Li$_{2}$GeWO$_{6}$ (R$\bar{3}$, #148), (11$\bar{2}$0) face, 10.1-Å-thick slab / LDA / electron affinity 4.82 eV